crystal, space group, case, theory, result
wurtzite AlN, -, "Si_Al–Zr_Al pair, spin-1/2 center with charge +1 and roughly C1 symmetry", r2SCAN on HSE06 geometries, total net spin on aluminum atoms 0.15 electrons; total net spin on nitrogen atoms 0.24 electrons; total net spin on silicon atoms 0.01 electrons; total net spin on zirconium atoms 0.60 electrons
α-Al₂O₃, "R3̄c, #167", "Ca_Al–F_O pair, spin-1/2 center with charge +1 and roughly C1 symmetry", PBEsol on HSE06 geometries, total net spin on aluminum atoms -0.01 electrons; total net spin on calcium atoms 0.01 electrons; total net spin on fluorine atoms 0.00 electrons; total net spin on oxygen atoms 0.99 electrons